Simulation summary

crystal	symmetry	system	theory	remark	formation energy [eV/atom]	lab value
monoclinic SiGeAs2O	P21	-	PBEsol	-	-0.54	-
Ni2GeSi	P21/m	-	PBEsol	doubtful: it includes the strain energy of another functional's geometry	-0.44	-
trigonal TiSnS2Se2	P3m1	-	PBE+D3(BJ)	-	-0.80	-
NbSnS4	P2/m	-	r2SCAN+D3(BJ)-ATM	-	-0.85	-
Y2ScAl3N6	C2/m	-	PBE	-	-1.31	-
monoclinic CsReN2F2	C2/c	-	PET-MAD-S 1.6 (machine-learned potential)	-	-1.25	-
monoclinic MgCd2Hg3S6	Cm	-	SCAN	doubtful: it includes the strain energy of another functional's geometry	-0.61	-
monoclinic Sc2Bi2As3I3	C2/m	-	LDA	doubtful: it includes the strain energy of another functional's geometry	-0.80	-
ZrSiO4	I41/amd	-	PBEsol	-	-3.26	formation enthalpy = -2033.4 kJ/mol (zircon)
orthorhombic ordered W0.5Mo0.5Te2	Pmn21	2D form, 1 layer	rev-vdW-DF2	doubtful: it includes the strain energy of another functional's geometry	-0.05	-
tetragonal KCo2SbAs	I4mm	-	SevenNet-0 (machine-learned potential)	-	-0.30	-
NbWS2Se2	Pm	sheet, 1 layer	PBE+D3(BJ)	-	-0.77	-